gallium antimonide, vacancy on the Sb sublattice, total magnetic moment 1 μB for q = 0 and 0 μB for q = -1; DD-r²SCAN (remark: one charge is never the lowest (negative U); the same atoms are lower as another defect; one vibration describes it poorly; such barriers missed their lab check, and real ones can be far lower); classical electron trapping barrier from configuration-coordinate potential energy curves, defect charge 0 before capture: 0.07 eV
(001)-oriented polar orthorhombic Hf$_{0.5}$Zr$_{0.5}$O$_2$ (space group Pca2_1) between short-circuited titanium-terminated TiN(111) electrodes, 8 cation planes thick, ordered alloy, rock-salt TiN strained to fit the film, single domain, polarization counted from cubic fluorite, with Ga in place of all the outermost cations and 1/2 O removed for each outermost cation at its top interface, at the top electrode; PBEsol on r²SCAN+rVV10 geometries (remark: the same calculation in r2SCAN+rVV10 missed its lab check; an interface reacted; includes any change in the interface's bonding); electron barrier with polarization pointing away from the electrode minus that with it pointing toward the electrode: 0.53 eV
a bilayer of PtSSe (Se-Pt-S from the bottom) on HfS2 sliding from AbC AcB to AbC BaC stacking, sites lettered from the bottom, anions in capitals, strained to a common lattice; r²SCAN+rVV10 (remark: not checked against measurements); lattice constant a: 3.617 Å; isotropic in-plane strain imposed on the HfS$_2$ layer: -0.29 %; biaxial strain imposed on the PtSSe (Se-Pt-S from the bottom) layer: 0.28 %; magnitude of the electrostatic potential difference between the vacua on either side of a lone PtSSe layer on this lattice: 0.737 V; change in the electrostatic potential rise from the vacuum below to the vacuum above: -92.7 mV; switchable 2D polarization (half the absolute change in out-of-plane dipole moment per unit area): 0.410 pC/m
ZrSi2 in Cmcm, S trapped at a vacancy of Si, the lowest of the inequivalent Si sites, S next to 8 Si and 4 Zr; RPBE on rescaled r²SCAN geometries (remark: not checked against measurements; includes the vacancy's move to another kind of site); binding energy of interstitial sulfur to the vacancy excluding ZPE (positive for attraction): 3.53 eV; trapping energy of interstitial sulfur at the vacancy (positive if trapping is favourable, including r2SCAN zero-point energy): 3.53 eV
antiferrodistortive strontium titanate, Al incorporated on the Ti sublattice paired with Nb incorporated on the Ti sublattice, charge 0, atom: Al with 6 O at 1.92 to 1.93 Å, part of the defect; PBEsol ΔSCF on r²SCAN geometries (remark: such values missed their lab check, which had only other elements); Al 2p binding energy minus that of aluminum substituting for titanium in charge state -1: 0.00 eV
the aqueous cleavage of the Ti-O bond of Ti(OH)3-OTi(OH)3 (a cluster model of TiO2) by HF2⁻, 1 further explicit water, etchant at 1 mol/L, a path on which the metal first binds the new group; ωB97M-V/C-PCM//B3LYP-D4 (remark: this method missed its lab check; includes the metal's uptake of water; the metal may hold too few waters; with so few waters the separated reactants lie too high, so the etchant seems too reactive; forms with a further bridge, which can be much lower, were left out); Gibbs free energy of the product complex relative to the separated reactants at 25 °C: -40.5 kJ/mol
ZrO$_2$:(Y,H) in the polar Pca2₁ phase, 3.12% cation-site Y and 1.56% anion-site H, fully relaxed (zero stress), one Zr$_{31}$YO$_{63}$H SQS realization, single ferroelectric domain, Voigt axes 1 ∥ long lattice vector and 3 ∥ P counted from fluorite; HSE06 (remark: not checked against measurements); piezoelectric tensor component e$_{33}$: -1.33 C/m²; piezoelectric tensor component e$_{31}$: -1.88 C/m²; piezoelectric tensor component e$_{32}$: -1.74 C/m²; piezoelectric tensor component e$_{15}$: -0.30 C/m²; piezoelectric tensor component e$_{24}$: 0.62 C/m²
Ru-segregated Rh(111)/TiN(001) coincidence interface, Γ = 1/1.00 atoms/nm², 16:11 interface supercell, twisted by 4.3°, TiN lattice strained 2.4% and -0.8%; RPBE (remark: the same calculation in r2SCAN missed its lab check; an idealized interface, with no sites tried inside the TiN); Rice-Wang embrittlement energy per solute atom, signed negative for embrittlers and positive for cohesion enhancers, solute ending up on the Rh fracture surface: -0.09 eV
α-Al2O3 in R-3c, C on O's site next to Zr on Al's site, in its lowest form at each charge; HSE06 (remark: not checked against measurements); lowest of the three principal elastic dipole components, charge +1, Fermi level pinned to the VBM (positive = lattice dilation): 17.7 eV; elastic dipole P$_{mid}$ (intermediate eigenvalue, positive for outward expansion of the crystal), charge +1, E$_F$ = VBM: 22.5 eV; P$_{max}$(q = +1, E$_F$ = E$_{VBM}$), largest eigenvalue of the elastic dipole tensor (positive = expansion): 32.8 eV
4H-SiC in P63mc, Ga on Si's site next to interstitial H, in its lowest form at each charge; HSE06 (remark: the pair may not be bound; its two charges lie on unlike sites or axes; not checked against measurements); thermodynamic transition level ε(0/-2) relative to the valence band maximum at a hydrostatic volumetric strain of -1.5%: 2.580 eV; thermodynamic transition level ε(0/-2) relative to the valence band maximum at a hydrostatic volumetric strain of +1.5%: 2.579 eV; thermodynamic transition level ε(0/-2) relative to the valence band maximum under -2% biaxial strain in the (001) plane: 2.489 eV; defect level E(0/-2) − E$_v$ in the most stable orientation, uniaxially stressed along [100] to -1% strain: 2.521 eV; defect level E(0/-2) − E$_v$ in the most stable orientation, uniaxially stressed along [100] to +1% strain: 2.561 eV
cristobalite-like germanium diselenide in I$\bar{4}$2d, #122, Bi incorporated on the Se sublattice; HSE06 (remark: not checked against measurements); lower end of the stable charge-state range: -1 e
Al-adatom-stabilized clean AlN(000$\bar{1}$)-(2×2) surface, reaction N2H4(g) → NH2* + NH2* (dissociative adsorption; NH2 goes to the Al adatom and NH2 to the N rest atom) at an adatom and the nearest rest atom (bare Al and bare N), surface cell area 1.00 nm²; transition-state theory on ωB97M-V//r²SCAN+rVV10 (remark: r2SCAN+rVV10 missed its lab check on barriers); lg(r/s⁻¹) per free surface site, gas → TS, 1 Torr, 1100 °C: 3.6; lg(r/s⁻¹) per free surface site, gas → TS, 1 Torr, 1350 °C: 3.4; lg(r/s⁻¹) per free surface site, gas → TS, 1 Torr, 1600 °C: 3.3; base-10 logarithm of the rate constant (s⁻¹) at 1100 °C, with the adsorbed state as the initial state: 6.3; base-10 logarithm of the rate constant (s⁻¹) at 1350 °C, with the adsorbed state as the initial state: 7.3; base-10 logarithm of the rate constant (s⁻¹) at 1600 °C, with the adsorbed state as the initial state: 8.0
reaction Ru(acac)2(CO)2* + H* → Ru(acac)(CO)2* + Hacac* on Ru(0001) precovered with 7.5 H per nm², 1.59 nm² cell, Hacac: acetylacetone (enol), acac: acetylacetonate; optB88-vdW//rev-vdW-DF2 (remark: the same calculation in rev-vdW-DF2 missed its lab check on clean surfaces' barriers; only an estimate, as no saddle converged; the clean surface's cell may differ in width; the clean surface's value is doubtful); ΔΔE_TS (covered − clean, each vs. gas phase): 0.75 eV
zircon-type ZrSiO$_4$, interstitial Sb, at the global minimum of its migration energy profile; r2SCAN (remark: not checked against measurements); relaxation volume at charge +3, Fermi level at the top of the valence band: 24.6 Å³; relaxation volume ΔV$_{rel}$ of the +3 charge state, Fermi energy at the conduction band edge: 37.8 Å³
Al3Ti in I4/mmm, free-standing 1.93 nm thick (001) film, D022 structure, 9 atomic layers, both faces Al-terminated, 300 K, current along [010], by projection on atomic spheres; r2SCAN; ballistic conductance projected onto layer 1 from the top (Al), normalised to the total: 2.5 %
gas-phase abstraction from Al(C$_2$H$_5$)$_3$ by atomic chlorine to form Al(C$_2$H$_4$)(C$_2$H$_5$)$_2$ and HCl; r²SCAN-D4//ωB97X-D3(BJ); enthalpy change of the reaction at 298 K: -88.2 kJ/mol
diffusion of the pair of substitutional P and a vacancy on Si sites in bulk MnP-type NiSi; r2SCAN (remark: not checked against measurements); E$_m$: 1.48 eV
(11$\bar{2}$7) twin grain boundary in WC-structured TaN; LAK + Landauer transport (remark: the same calculation in r2SCAN missed its lab check on pure metals' clean boundaries; sensitive to the cell, as the crystal has few channels); ASR (area-specific resistance): 141 fΩ m²; 1 − T̄ (T̄ = mean electron transmission probability): 72.8 %; Landauer conductance per unit cross-sectional area: 0.005160 ×10¹⁵ S/m²
F-43m GaAs with [Sn_As] = 1.4×10²¹ cm⁻³ (6.25% of As sites), periodically repeated neutral dopants, lattice constants fixed at the undoped r2SCAN values, no SOC; HSE06 on r²SCAN geometries (remark: not checked against measurements); no. of itinerant holes per dopant atom: 1; calculated band gap of the pristine host: 1.300 eV
beta-Ga2O3 in C2/m, S on O's site next to interstitial O, charge 0, at a 3-fold site of O, Cs symmetry, atom: the defect's S, with 1 O and 3 Ga as neighbours; r2SCAN; highest single-atom vibrational wavenumber with all other atoms frozen: 604 1/cm; middle principal Einstein frequency of the atom with the rest of the lattice held fixed: 421 1/cm; ν̃_E (softest axis, all other atoms fixed): 324 1/cm
ferroelectric orthorhombic hafnium oxide, La incorporated on the Hf sublattice paired with La incorporated on the Hf sublattice, charge state -1, total spin 1/2, approximate point group C1; r²SCAN on HSE06 geometries (remark: this charge is never the stable one; the defect's images may have set the spin's place; the electron may be partly the host's own); sum of Hf atomic spin populations: -0.04 electrons; sum of La atomic spin populations: 0.01 electrons; sum of O atomic spin populations: 1.03 electrons
niobium arsenide in I4$_1$md, #109, freestanding 0.69 nm (100) film, 4 atomic layers thick, top surface covered by an ordered oxygen overlayer at 2.4 atoms nm⁻²; PBEsol on rescaled r²SCAN geometries (remark: this method missed its lab check on elements' work functions); mean work function φ (upper and lower surfaces): 4.61 eV
Si$_2$Cl$_6$(ads) → SiCl$_2$SiCl$_3$(ads) + Cl(ads) on TiSi$_2$(111) (C54 phase, Si termination, I precoverage 5.1 nm⁻²), 1.36 nm² surface supercell; harmonic transition-state theory on r²SCAN+rVV10//rev-vdW-DF2 (remark: the same calculation in rev-vdW-DF2 missed its lab check on clean surfaces' barriers; the layer rearranges into a higher form than its reference, and a lower one may exist; only an estimate, as no saddle converged; may be too fast, as any rise to the separated fragments isn't counted); log10(k$_1$/s⁻¹), forward step, T = 200 °C: -15.1; log10(k$_1$/s⁻¹), forward step, T = 300 °C: -10.4; log10(k$_1$/s⁻¹), forward step, T = 400 °C: -7.0; log10 of the reactive sticking coefficient at 300 °C, neglecting site blocking by the layer: -23.2
O vacancy next to 2 substitutional N on 2 neighboring O sites, near the interface of amorphous HfO$_2$ on amorphous SiO$_2$, d$_{int}$ = 1.2 Å (in a-HfO$_2$, from interface #1); HISS (remark: one site in one model; a metastable level in HSE06; involves a charge at which two N have bonded as N2 or its anion; the defect moves or rebonds away from this site; a nearby site is lower; a lower state of another sort isn't counted; includes a wider rearrangement of the stack; an unsure charge correction; the same calculation in HSE06 missed its lab check); ε(+5/+4) − E$_{VBM}$, a-HfO$_2$: 3.06 eV